Within r2SCAN+U, InRhTiO5 in Pna21 is found to have an E_form of -2.11 eV/atom.